Ta3NbC2N2(11-20) slab [No. 187], film thickness 4.5 Å by GGA-PBEsol -> work function Φ 4.2 eV
Ti4InBiN2 [P-6m2], (11-20) surface, 6.4 Å film by r²SCAN -> work function Φ 3.7 eV